Calculations on BiSeO (space group I4/mmm, no. 139) with r2SCAN+D4 yield a formation energy of -0.87 eV/atom.
With Stillinger-Weber (force field), we obtain for Hg₂STe (space group P4̄m2, no. 115) a mean atomic volume of 29.1 Å³/atom.
With OFR2, we obtain for MgCd₂HgSe₄ (space group I4̄2m, no. 121) a formation energy of -0.71 eV/atom.
Calculations on AcZn₂PAs₄ (space group I4̄2m, no. 121) with rSCAN (remark: doubtful: it includes the strain energy of another functional's geometry) yield a formation energy of -0.50 eV/atom.